Q: What does r2SCAN+rVV10 give for Y3InS [Pnma] (remark: the magnetic order is undecided)?
A: The magnetization M is 0.2 μB per atom.

Q: What does GGA-PBEsol give for hexagonal Ti5Si3?
A: The mass per unit volume is 4.47 g/cm³, the E_hull (compound itself excluded from the hull) is -38 meV/atom and the electronic DOS g(E_F) is 0.52 per eV per atom.
In experiments on it, the density is 4.32 g/cm³ (hexagonal, theoretical density).

Q: What does r²SCAN give for Li4CaMg2Ge2N6 [P-1]?
A: The magnetization M is 0.0 μB per atom.

Q: What does r²SCAN give for Ni5Ge [Cmme]?
A: The modulus of rigidity (G) is 81 GPa and the tensile modulus is 216 GPa.

Task: estimate the r2SCANh result for TlCuMg17Cd5S24 [P1].
Answer: theoretical E_g (with SOC) 1.76 eV

Q: What does r²SCAN give for Nb3Ir2B4 [Immm]?
A: The E_form is -0.7 eV/atom.

Q: What does PBE0 give for GdIn3Ga8F36 [P-3m1] (remark: the magnetic order is undecided)?
A: The magnetization M is 0.1 μB per atom.

Task: estimate the r²SCAN result for BaRu2Ga5 [C2/m].
Answer: modulus of rigidity (G) 33 GPa and tensile modulus 88 GPa

Q: What does r2SCAN+U+rVV10 give for a (0001)-oriented MnInReO7 surface [P-3]?
A: The ionization potential is 8.0 eV.

Q: What does HSE give for Ba3Lu2O5Cl2 [I4/mmm]?
A: The theoretical VBM–CBM gap is 5.1 eV.

Q: What does r2SCAN+rVV10 give for MnIn23As8Se23Br [Cm]?
A: The modulus of rigidity (G) is 17 GPa and the tensile modulus is 42 GPa.

Task: estimate the r²SCAN result for BaAu5 [P6/mmm].
Answer: E_form -0.5 eV/atom